Formula, Space group, Method, Density [g/cm³], Mean distance to the nearest neighbour [Å], Lattice constant a [Å], Lattice constant b [Å], Lattice constant c [Å], Mean distance from the Hf site to its 2 nearest neighbours [Å]
Zr2HfN, No. 71, DFT (r2SCAN), 8.591, 2.231, 3.349, 4.386, 9.868, 2.193